DFT results

am-InGaZnO4, O atom (bonded to 2 Ga and 1 Zn; 2.73 Å from the defect) at interstitial H (charge -1; as H on metal; nearest metals In at 1.9 Å, In at 1.9 Å, Ga at 2.8 Å, Ga at 2.8 Å and Zn at 3.2 Å) by HSE06 on r2SCAN geometries (remark: such values missed their lab check; a learned potential made the glass; usually not the lowest form at this charge; includes a lasting rearrangement of the glass) → NQCC C_Q for ¹⁷O 5.17 MHz